Calculated properties

As1 Ge1 Te2 Th4 [P2/m] was studied in r2SCAN+rVV10, where its volume equals 29.5 Å³ per atom.
Cu1 Ir1 Sc1 Ti1 [F4̄3m] was studied in r²SCAN, where its volume equals 15.6 Å³ per atom.
Within r²SCAN, Cu3 Fe1 Pt4 [P4/mmm] is found to have a volume of 13.6 Å³ per atom.
Ni2 Sn4 Y3 [C2/m] was studied in r²SCAN, where its volume equals 22.6 Å³ per atom.